First-principles data

interstitial C at the asymmetric 48.9° grain boundary (1 -4 0)/(-10 -2 7) (Σ51) in bcc Mo, site ranked 3 of 123 from the most stable by a learned potential, 0.81 solute atoms per nm² | r²SCAN | minimum C-Mo distance 2.07 Å | Q_Bader of solute C -1.53 e | Voronoi cell volume of the C solute 10.6 Å³